First-principles data

At the harmonic transition-state theory on optB88-vdW//rev-vdW-DF2 level, the dissociation of adsorbed Al(CH₃)₂Cl into adsorbed Al(CH₃)₂ and Cl on CH₃-precovered Al/Co-terminated CoAl(110) (6.6 CH₃/nm²) (0.91 nm² cell) (remark: the same calculation in rev-vdW-DF2 missed its lab check on clean surfaces' barriers; the barrier may be too high, as the path starts above the reactants' lowest state; the saddle has no imaginary mode on a rigid slab; the layer rearranges into a higher form than its reference, and a lower one may exist; any barrier to entering the layer is left out) shows a log10 of the unblocked reaction probability per gas-surface encounter at 300 °C (no blocking by the layer) of -8.6.
According to harmonic transition-state theory on rev-vdW-DF2, the reaction Ru(C2H5)Cp(CO)2* → Ru(C2H5)Cp(CO)* + CO* on Ru(0001) precovered with 10.1 O per nm² (1.59 nm² cell) (remark: this method missed its lab check on clean surfaces' barriers; any barrier to entering the layer is left out; may be too fast, as any rise to the separated fragments isn't counted) has a log10 of the unblocked reaction probability per gas-surface encounter at 300 °C (no blocking by the layer) of 0.0.
According to harmonic transition-state theory on rev-vdW-DF2, MoOCl₃(ads) → MoCl₃(ads) + O(ads) on Mo(110) at a CO precoverage of 10.7 nm⁻² (1.12 nm² cell) (remark: this method missed its lab check on clean surfaces' barriers; the saddle has no imaginary mode on a rigid slab; an earlier saddle may be higher; may be too fast, as any rise to the separated fragments isn't counted) has a log10 of the unblocked reaction probability per gas-surface encounter at 300 °C (no blocking by the layer) of -0.2.
At the harmonic transition-state theory on RPBE//rev-vdW-DF2 level, the reaction N2H4* → NH2NH* + H* on Ir(111) precovered with 1.9 acac per nm² (1.61 nm² cell, acac: acetylacetonate) (remark: any barrier to entering the layer is left out) shows a log10 of the unblocked reaction probability per gas-surface encounter at 300 °C (no blocking by the layer) of -6.2.